TiC [Fm-3m], randomly placed Cl atoms on C sites, 5.8 per 100 lattice sites, or 12% of the C sites
functional: r2SCAN on PBEsol geometries
rough share of the projected density of states at the Fermi level (on Ti): 87 %
rough share of the projected density of states at the Fermi level (on C): 12 %
rough share of the projected density of states at the Fermi level (on Cl): 2 %

*NH$_{3}$ → *NH$_{2}$ + *H on Mo(110) predosed with chlorine to 5.3 atoms nm⁻², 1.12 nm² cell
functional: rev-vdW-DF2
remark: not checked against measurements
reaction energy (each species adsorbed separately): -0.57 eV

clean AlN(10$\bar{1}$0), etch step (*Cl)2(*N)AlCl → the surface without it + AlCl3(g) (AlCl3 leaving; once the site has reacted with 3 Cl2), 0.93 nm² cell
functional: r2SCAN+rVV10
remark: not checked against measurements
reaction energy (to the separated products): 2.60 eV

SiCl$_{2}$OCH(CH$_{3}$)$_{2}$* → SiClOCH(CH$_{3}$)$_{2}$* + Cl* on the Si-terminated C54-TiSi$_{2}$(111) surface
functional: r2SCAN+rVV10//rev-vdW-DF2
remark: the same calculation in rev-vdW-DF2 missed its lab check
activation barrier from the adsorbed reactant: 0.45 eV